DFT results

Q: What does ωB97M-V//r²SCAN+rVV10 give for the reaction C-H* + RuO4 → C-(RuO4·H)* at a full inhibitor layer of butylphosphonic acid (bound by BuPO3H2 + OH* → PC4H10O3* + H2O; 0.7 per nm²) on amorphous SiO₂ with a methylated surface, used as a model of SiOCH, having 2.8 Si-CH₃ and 1.4 OH per square nanometer (1.45 nm² supercell) (remark: not checked against measurements; its electronic state is in doubt; one patch of a glass that a learned potential made; the slab may have a lower form)?
A: The transition-state energy (relative to the separated reactants) is 0.94 eV, the activation barrier (from the adsorbed state) is 1.34 eV and the shift of the transition-state energy by the inhibitor (inhibited less uninhibited surface, each at its best site) is 0.15 eV.

Q: What does r²SCAN+rVV10 give for the reaction MoCp2H2 → C10H11Mo* + H* (by C-H scission; MoCp2H2 = bis(cyclopentadienyl)dihydridomolybdenum) at a full inhibitor layer of (dimethylamino)trimethylsilane (bound by SiMe3(NMe2) → SiC5H14N* + ½ H2; 2.0 per nm²) on bare W(110) surface (1.48 nm² supercell) (remark: not checked against measurements; other bonds change too; the inhibitors move aside, over an unknown barrier; the top may be a constrained point on the way into the layer)?
A: The transition-state energy (relative to the separated reactants) is 1.41 eV.

Task: estimate the optB88-vdW//r²SCAN+rVV10 result for the reaction N-H* + Hf(NMe2)4 → N-Hf(NMe2)3* + HNMe2 (Hf(NMe2)4 = tetrakis(dimethylamido)hafnium) at a full inhibitor layer of bis(dimethylamino)dimethylsilane (bound by SiMe2(NMe2)2 + H* → SiC4H12N* + C2H7N; 2.0 per nm²) on β-Si3N4(0001) with 6.0 OH and 6.0 NH per nm² (1.50 nm² cell) (remark: not checked against measurements; a surface atom is drawn up, over an unknown barrier; from a constrained structure, not a true saddle; other bonds change too; the slab has a lower form).
Answer: transition-state energy (relative to the separated reactants) 4.23 eV, activation barrier (from the adsorbed state) 5.02 eV and shift of the transition-state energy by the inhibitor (inhibited less uninhibited surface, each at its best site) 4.73 eV

Q: What does rev-vdW-DF2//r²SCAN+rVV10 give for the reaction HfCl4 → HfCl3* + Cl* at a full inhibitor layer of 1-hexyne (bound by BuCCH → C6H9* + ½ H2; 6.3 per nm²) on bare Ru(0001) (1.57 nm² cell) (remark: not checked against measurements; from a constrained structure, not a true saddle; the inhibitors move aside, over an unknown barrier)?
A: The transition-state energy (relative to the separated reactants) is 6.23 eV, the activation barrier (from the adsorbed state) is 6.52 eV and the shift of the transition-state energy by the inhibitor (inhibited less uninhibited surface, each at its best site) is 8.55 eV.

Task: estimate the optB88-vdW//r²SCAN+rVV10 result for the reaction [C6H6N]* + WCl5 → Cl* + [C6H6N]WCl4 at a full inhibitor layer of aniline (bound by aniline + OH* → C6H6N* + H2O; 4.5 per nm²), less one molecule per cell, on amorphous Al₂O₃ with 7.2×10¹⁴ OH/cm² (1.11 nm² supercell) (remark: not checked against measurements; one patch of a glass that a learned potential made; the slab has a lower form).
Answer: transition-state energy (relative to the separated reactants) -0.28 eV, activation barrier (from the adsorbed state) 0.53 eV and reaction energy (from the separated reactants to the separated products) -0.32 eV